First-principles data

Task: estimate the DFT-PBE result for cubic VN (Fm-3m, cubic) (cell parameters taken from NbN) (remark: doubtful).
Answer: spin polarization near the Fermi level 69.92 % and max. atomic spin moment ms 1.342 μB

Task: estimate the rev-vdW-DF2 result for Ti2Sn2S7Se (P3m1).
Answer: formation enthalpy -0.9 eV/atom